Computed values

At the r2SCAN level, a zinc–copper defect pair ($\mathrm{Zn_{Al}}$–$\mathrm{Cu_{i}}$) in α-aluminum(III) oxide (remark: Zn_Al–Cu_i(+2) can rearrange into a lower defect; Zn_Al–Cu_i can rearrange into a lower defect) shows a binding energy (positive if they attract) (Zn_Al(0) + Cu_i(+2) → Zn_Al–Cu_i(+2)) of 1.34 eV.
According to r2SCAN, the (001) surface of Cu2MgSiSe4 in I-42m (ending in half a plane of Cu over 2 Se) has a surface energy of 0.3 J/m².